Simulation summary

## CoIrNbNi [Pmmm]
r2SCAN results
magnetic moment: 0.22 μB per atom

## GdGe2Y [Amm2]
PBEsol results
magnetic moment: 1.79 μB per atom

## As2PbRh [R3m], at a pressure of 4 GPa
PBEsol results
lattice constant a: 3.848 Å
lattice constant c: 22.20 Å
density: 8.048 g/cm³
mean distance to the nearest neighbour: 2.429 Å
mean distance from the Rh site to its 4 nearest neighbours: 2.337 Å

## NaSbSeTe [P3m1]
PBE results
remark: doubtful: it relaxed to a cell whose proportions differ from the given one's by over 8%
volume: 37.2 Å³ per atom

## MnPS3 [C2/m], shear strain of +3.6% between the [010] and [100] directions
LDA results
magnetic moment: 0.00 μB per atom

## ordered Ta0.5Nb0.5N [P4/mmm]
PBE results
remark: doubtful
density of states within about 0.2 eV of the Fermi level: 0.480 states/eV per atom

## B3NP2 [Imm2], +3% biaxial strain in the (100) plane
GFN1-xTB (tight binding) results
electron effective mass: 0.74 electron masses

## LuO6ScY2 [P3m1], (0001) in-plane biaxial strain of +1.5%, no out-of-plane cell relaxation
PBE results
mean in-plane stress, positive in tension: 5.461 GPa

## Al2Cu6GaIn3O12 [P-31m], under biaxial strain of +2% in the (0001) plane
PET-OMat-S (machine-learned potential) results
energy relative to the unstrained cell: 6.201 meV/atom
mean in-plane stress, positive in tension: 3.901 GPa

## ClOPSb2 [P4/nmm]
r2SCAN results
density of states within about 0.2 eV of the Fermi level: 0.167 states/eV per atom

## ordered YIn0.5Ga0.5O3 [P-6m2], uniaxial strain ∥ [1-100]: +2%
PBEsol results
theoretical smallest direct gap: 2.628 eV

## RuCoNi2Al5 [Pmm2], at 4 GPa
PBEsol results
lattice constant a: 3.998 Å
lattice constant b: 4.096 Å
lattice constant c: 7.883 Å
density: 5.304 g/cm³
mean distance to the nearest neighbour: 2.375 Å
shortest distance from Ru to its first shell of neighbours: 2.394 Å

## SnO2 [P42/nmc]
GW (G0W0 from PBE) results
theoretical smallest direct gap: 2.067 eV
experiment: SnO2 (P42/mnm): band gap = 3.6 eV (n-type)

## simple cubic Sn, starting from the Pm-3m structure
r2SCAN results
density of states within about 0.4 eV of the Fermi level: 0.546 states/eV per atom

## antifluorite Na2O
PBE results
energy relative to the P63/mmc structure: -151.7 meV/atom

## ordered Cd0.5Zn0.5O [P3m1], (0001) in-plane biaxial strain of +1.5%, no out-of-plane cell relaxation
PBE results
remark: doubtful: the gap is so narrow that the bands may be crossed or inverted
theoretical band gap: 0.04 eV

## α-SeSn [Pnma], +2.25% axial strain along [010] at fixed cross-section
rev-vdW-DF2 results
remark: doubtful: the k-points may have missed a band edge, or a crossing of bands
hole mass (harmonic mean over directions): 0.317 m_e
experiment: unstrained SeSn (orthorhombic, Pnma): hole mass = 0.15 m_e (density-of-states)

## AuBSe2 [P3m1]
PBE results
density of states within about 0.2 eV of the Fermi level: 0.271 states/eV per atom

## CsCl-type RuSi [Pm-3m]
r2SCAN results
volume: 12.5 Å³ per atom

## ordered WS1.25Se0.75 [P1]
PBE+D3(BJ) results
density: 8.536 g/cm³
mean distance to the nearest neighbour: 2.437 Å
lattice constant a: 5.547 Å
lattice constant b: 6.404 Å
lattice constant c: 7.189 Å

## Li3Pb [Fm-3m]
PET-OMAD-S (machine-learned potential) results
lowest optical phonon at the zone centre (negative if imaginary): 187.9 cm⁻¹

## ordered In0.5Ga0.5AlO3 [R3]
LDA results
theoretical smallest direct gap: 3.028 eV

## C4Sn3Zr [P-43m], uniaxial strain ∥ [001]: +0.5%
LDA results
electron effective mass: 0.39 electron masses

## CoFeMnNi [Pmm2]
PBEsol results
remark: not the ground state
lattice constant a: 2.438 Å
lattice constant b: 3.474 Å
lattice constant c: 4.887 Å
density: 9.165 g/cm³
mean distance to the nearest neighbour: 2.396 Å

## cubic NNb
PBE results
mean Fermi velocity: 8.897 10⁵ m/s

## PbCdI4 [R-3m]
LDA results
electron effective mass: 0.40 electron masses

## C6Si5Sn [P3m1]
PBE+D3 results
electron effective mass: 0.42 electron masses

## ordered SbPSe1.5Te1.5 [Pm]
LDA results
theoretical band gap: 0.00 eV

## Bi2Cl8S2Zn3 [C2/m], under biaxial strain of -1% in the (001) plane
PBE+D3(BJ) results
energy relative to the unstrained cell: 1.456 meV/atom
mean in-plane stress, positive in tension: -0.720 GPa

## ordered HgS0.8Se0.2 [R3m]
PW91 results
theoretical band gap: 0.00 eV

## B1 CV
PBEsol results
density of states within about 0.2 eV of the Fermi level: 0.551 states/eV per atom
mean Fermi velocity: 4.769 10⁵ m/s
shear modulus (Hill average): 225.4 GPa
Young's modulus (Hill average): 549.0 GPa
elastic constant C11: 696.5 GPa
elastic constant C12: 138.5 GPa
experiment: shear modulus = 163 GPa (polycrystal, 298 K), Young's modulus = 434 GPa (297 K)

## Al2CaSi2 [P-3m1]
SevenNet-0 (machine-learned potential) results
lowest optical phonon at the zone centre (negative if imaginary): 87.99 cm⁻¹